Calculated properties

According to HSE06-D3(BJ)//r2SCAN+rVV10, the etch reaction HfF4(s) + 4 NH3(g) → Hf(NH2)4(g) + 4 HF(g) of bulk solid HfF4 [C2/c] (remark: only r2SCAN+rVV10 has a lab check's verdict) has a ΔE_overall per atom removed of 7.11 eV.